{"compound": "3C-silicon carbide", "space_group": "F-43m, no. 216", "system": "rhodium replacing silicon, charge state +1", "method": "PBEsol (partly with r²SCAN force constants) + T-matrix", "remark": "not checked against measurements; the defect's scattering is probably a little low; a weak resonance can come from the cell's size; from a small supercell, whose images affect the defect strongly", "resonance frequency for phonon scattering [THz]": 4.3}
{"compound": "gas-phase dissociative ionization e⁻ + Mo(CO)3(CNMe) → Mo(CO)3⁺ + CNMe + 2 e⁻", "system": "CNMe: methyl isocyanide", "method": "ωB97M-V//ωB97X-D3(BJ)", "remark": "not checked against measurements; far from the other functionals", "thermochemical reaction threshold ΔE(0 K) [eV]": 9.37}
{"compound": "(011) TB in NiSi (MnP structure)", "method": "PBEsol + Landauer transport", "remark": "the same calculation in r2SCAN missed its lab check on pure metals' clean boundaries", "specific resistance [fΩ m²]": 1.77, "average electron reflection coefficient [%]": 50.2, "Landauer–Büttiker conductance per unit area [×10¹⁵ S/m²]": 0.2836}
{"compound": "Br-adsorbed NiAl(110) (θ = 17.3 Br/nm², initially adsorbate-free surface)", "system": "0.92 nm² supercell", "method": "r²SCAN+rVV10", "remark": "a rebuilt layer, which a real surface needn't reach", "N_broken (back bonds, per cell)": 30}
{"compound": "OH-terminated amorphous Al2O3 (7.2 OH nm⁻²)", "system": "reaction O-H* + MoCl5 → O-MoCl4* + HCl at a full inhibitor layer of butyl(dimethylamino)dimethylsilane (bound by SiMe2(nBu)(NMe2) + H* → SiC6H15* + C2H7N; 2.7 per nm²), surface cell area 1.11 nm²", "method": "rev-vdW-DF2//r²SCAN+rVV10", "remark": "not checked against measurements; one patch of a glass that a learned potential made; the slab has a lower form", "ΔE_rxn (separated reactants → separated products) [eV]": 1.67}
{"compound": "H-covered Ru(0001) (θ = 1 ML, fcc sites)", "system": "N atom (in NH2; bonded to 2 H, and to 2 Ru of the surface) of reacted NH (turned into NH2 (with H from the slab, on Ru)), areal coverage of 0.99 per square nanometer", "method": "RPBE ΔSCF on r²SCAN+rVV10 geometries", "remark": "other products may be lower", "N 1s XPS peak position on a Fermi-referenced binding-energy scale calibrated with one measured line [eV]": 398.18}
{"compound": "Cl on O's site in a stack of amorphous HfO2 between TiN(001) electrodes with 5.2 more O per nm²", "system": "9.6 Å from the electrode's outer plane at interface 1, in the amorphous HfO2, at a site bonded to 4 Hf, 8.6×10¹³ per cm²", "method": "r2SCAN", "remark": "one site in one model; not checked against measurements", "E^f at EF of the metal electrode, vs. Cl2 and O2 molecules [eV]": 4.11}
{"compound": "pristine p(2×2)-reconstructed Ge(100) with buckled dimers", "system": "surface Ge atom (bonded to 3 Ge, and to As of the adsorbate; 0.4 Å below the adsorbate-free surface's top heavy atom) beside reacted AsH3 (split into AsH2 (on Ge) and H (on Ge)), areal coverage of 0.78 per square nanometer", "method": "PBEsol ΔSCF on r²SCAN+rVV10 geometries", "remark": "its lab check passed, but had no case like this; a 3p hole stands in for the 3d one; other products may be lower", "binding energy Eb of the germanium 3d5/2 level with respect to the vacuum level of the surface without adsorbates (calibrated to one measured line) [eV]": 33.59, "Ge 3d5/2 BE shift from the substrate signal [eV]": -0.24}
{"compound": "reaction Al(N(CH3)2)3* → Al(N(CH3)2)2* + N(CH3)2* on Al-terminated θ-CuAl2(001)", "method": "harmonic transition-state theory on rev-vdW-DF2", "remark": "this method missed its lab check on barriers", "200 °C forward rate constant, log10(k/s⁻¹)": 4.4, "300 °C forward rate constant, log10(k/s⁻¹)": 6.0, "400 °C forward rate constant, log10(k/s⁻¹)": 7.1, "base-10 logarithm of the per-site reverse rate constant in s⁻¹ at 300 °C and unit coverages": 6.3, "log10 of the reactive sticking probability at 300 °C": 0.0}
{"compound": "amorphous InGaZnO4 of low density (5.53 g/cm³)", "system": "random O atom, defect-free", "method": "r²SCAN with a full core hole", "remark": "such values missed their lab check; a learned potential made the glass", "⟨E_onset⟩ of the O K edge (mean of 32 sites, σ_abs = 0.25 Mb, broadening 1 eV, aligned to exp. ZnO peak) [eV]": 531.98, "min E_onset of the O K edge (32 sites, σ_abs = 0.25 Mb, broadening 1 eV, aligned to exp. ZnO peak) [eV]": 531.35, "oxygen K-edge X-ray absorption threshold, highest of 32 sites, taken where the cross section reaches 0.25 Mb with 1 eV broadening and calibration against the measured peak of ZnO [eV]": 532.75, "variability (1 SD) of the O K-edge absorption threshold across 32 sites [eV]": 0.43, "O K-edge absorption onset averaged over the 4 sites bonded to 2 In and 1 Ga (0.25 Mb threshold, 1 eV broadening, calibrated to the measured ZnO peak) [eV]": 531.87, "average K-edge X-ray absorption threshold of the 3 oxygen sites bound to 2 In, 1 Ga and 1 Zn, taken where the cross section reaches 0.25 Mb with 1 eV broadening and calibration against the measured peak of ZnO [eV]": 532.12}
{"compound": "amorphous mixed oxide of indium, gallium and zinc in the atomic proportions 2:3:1", "system": "O atom (bonded to 2 In, 1 Ga and 1 Zn; 3.38 Å from the defect) at interstitial H (charge -1; as a hydroxyl; nearest metals Zn at 2.5 Å, Ga at 2.5 Å, Ga at 2.6 Å, Ga at 2.8 Å and Ga at 3.2 Å)", "method": "HSE06 on r²SCAN geometries", "remark": "such values missed their lab check; a learned potential made the glass; metals trap two of the electrons, and in HSE06 such forms are almost never as stable as charge +1", "¹⁷O NMR quadrupolar coupling parameter C_Q [MHz]": -2.44}
{"compound": "monolayer MoS2 with 2.9 Cl per nm² adsorbed", "system": "reaction Cl(g) → Cl(surface), 1.40 nm² supercell", "method": "HSE06//r²SCAN+rVV10", "remark": "not checked against measurements; a rebuilt layer, which a real surface needn't reach; this coverage is unstable against its neighbours, or a lower structure was missed", "mean ΔE_rxn from zero up to this coverage [eV]": -0.51}
{"compound": "amorphous In-Ga-Zn oxide (In:Ga:Zn = 5:1:6)", "system": "In atom (neighbours O at 2.06, 2.07, 2.13, 2.24 and 2.26 Å; nearest metal Zn at 3.00 Å; 4.82 Å from the defect) at an O vacancy (charge +1; the missing O was bonded to 2 In and 2 Zn; nearest metals In at 2.0 Å, Zn at 2.0 Å, In at 2.5 Å, Zn at 2.7 Å and Zn at 3.1 Å)", "method": "LAK on r²SCAN geometries", "remark": "not checked against measurements; a learned potential made the glass; it may ionize in a larger cell; the isotropic part lacks core polarization; this form is never the stable one in HSE06", "a_iso(¹¹⁵In) [MHz]": 166, "smallest-magnitude principal value of the ¹¹⁵In hyperfine tensor [MHz]": 163, "A_mid(¹¹⁵In) (hyperfine principal value of intermediate magnitude) [MHz]": 164, "¹¹⁵In A-tensor principal value (largest by absolute value) [MHz]": 172}
{"compound": "hafnium mononitride", "space_group": "Fm-3m, no. 225", "system": "tungsten diffusion by exchange with a vacancy, replacing hafnium, with a hafnium-site vacancy as its partner", "method": "r2SCAN", "net atomic charge of W from Bader analysis, lowest-energy state [e]": 1.22, "magnetic moment of W in the lowest-energy state [μ_B]": 0.0, "defect-induced volume change upon relaxation, lowest-energy state [Å³]": -5.7, "d_min(W-N) in the lowest-energy configuration [Å]": 2.25}
{"compound": "an isolated pair of neutral La and Ta atoms", "system": "lowest electronic state found, head-on collision, by centre-of-mass energy", "method": "scalar-relativistic PBE0", "remark": "not checked against measurements", "distance of closest approach at 1000 eV [Å]": 0.753, "distance of closest approach at 3000 eV [Å]": 0.557}
{"compound": "Σ73 (1 1 12)[1-10] symmetric tilt grain boundary in bcc W", "method": "PBEsol + SOC + Landauer transport", "remark": "the same calculation in r2SCAN missed its lab check", "specific resistance [fΩ m²]": 0.896, "average electron reflection coefficient [%]": 42.2, "Landauer–Büttiker conductance per unit area [×10¹⁵ S/m²]": 0.4718}
{"compound": "amorphous SiO2 (4.1 OH/nm²)", "system": "etch step (*O)3SiF + H(g) → (*O)2SiF• + *OH (H• breaking the Si-O back bond, from the O side), reactant-state bonds at one Si centre: r(Si–F) = 1.58 Å, r(Si–O) = 1.60/1.61/1.63 Å, cell area = 1.45 nm²", "method": "HSE06-D3(BJ)//r²SCAN+rVV10", "remark": "this method missed its lab check on barriers; one patch of a glass that a learned potential made; one site of one small amorphous model; semilocal DFT tends to lower or remove radicals' barriers; the reference surface relaxed to a lower form; the surface is metastable, as it has a lower form", "intrinsic activation energy (relative to the adsorbed reactant) [eV]": 1.57, "ETS relative to the separated reactants [eV]": 1.54, "reverse reaction barrier [eV]": 1.81, "overall activation energy, taken as the largest climb from any state to a later one [eV]": 1.57}
{"compound": "interstitial K in phosphosilicate glass, one P to every eight Si", "system": "net charge +1, mean of the cells", "method": "HSE06 on r²SCAN geometries", "remark": "not checked against measurements; the glass is a bond-switching model", "activation barrier for moving 10 Å from the ground-state site [eV]": 1.10}
{"compound": "zinc-blende ZnS(110), with one H2S for each top Zn, a third of them split into SH and H", "system": "surface S atom (bonded to H and Zn, and to Hf of the adsorbate; 0.1 Å below the adsorbate-free surface's top heavy atom) beside the adsorbed product of the step S-H* + Hf(NMe2)4 → S-Hf(NMe2)3* + HNMe2, areal coverage of 0.82 per square nanometer", "method": "r²SCAN ΔSCF on r²SCAN+rVV10 geometries", "remark": "its lab check passed, but had no case like this; the surface is metastable, as it has a lower form; the product may have lower forms", "binding energy Eb of the sulfur 2p3/2 level with respect to the vacuum level of the surface without adsorbates (calibrated to one measured line) [eV]": 167.19, "S 2p3/2 BE shift from the substrate signal [eV]": 0.82, "S 2p3/2 CLS in the initial-state approximation, relative to the substrate peak [eV]": 0.11, "final-state (screening) contribution to the S 2p3/2 binding energy shift from the substrate line [eV]": 0.71}
{"compound": "CF4/bixbyite-In2O3(111) (clean surface)", "system": "molecular adsorption, coverage 0.56 nm⁻²", "method": "ωB97M-V//r²SCAN+rVV10", "remark": "not checked against measurements", "electronic adsorption energy ΔE_ads, exothermic negative [eV]": -0.34}
{"compound": "ZrF4 in the amorphous phase", "system": "reaction Zr* + 4 F* + Hacac(g) → Zr vacancy + ZrF3(acac)(g) + HF(g) at a top Zr atom (originally bonded to 6 F), 1.39 nm² supercell", "method": "ωB97M-V//r²SCAN+rVV10", "remark": "r2SCAN+rVV10 missed its lab check on which materials etch; one site of one small amorphous model", "overall reaction energy per atom removed [eV]": 2.67}
{"compound": "TaI5 adsorbed on bare Cu(111)", "system": "coverage 1.14 per nm², intact", "method": "rev-vdW-DF2", "closest bonding distance of adsorbate Ta to surface Cu [Å]": 2.56}
{"compound": "[Fe(OH)4]⁻(aq)", "system": "tetrahedral, sextet", "method": "ωB97M-V/SMD//B3LYP-D4 with no outer waters", "IAO charge on Fe [e]": 1.82, "mean IAO partial charge on the OH ligands [e]": -0.70, "partial charge on the most positive H atom from intrinsic atomic orbital analysis [e]": 0.387, "Fe spin population": 4.21}
{"compound": "Co", "space_group": "P63/mmc", "system": "randomly placed interstitial C atoms, 12.0 per 100 lattice sites, begun with parallel moments, atoms at rest, averaged over directions", "method": "LDA + Kubo-Greenwood on PBEsol geometries", "remark": "not checked against measurements; functionals differ widely on it", "residual electrical resistivity of the up-spin subband alone (initial moments taken as spin up) [μΩ-cm]": 65, "single-spin-channel residual resistivity ρ0 (spin antiparallel to the initial magnetisation) [μΩ-cm]": 120}